First-principles data

* CdSn3Zn2O6 (Cm), neutral F interstitial, 24-atom cell: HSE06+D3(BJ) calculated widest gap in the density of states around EF 2.133 eV, calculated ε(lowest unoccupied) − ε(highest occupied) 0.000 eV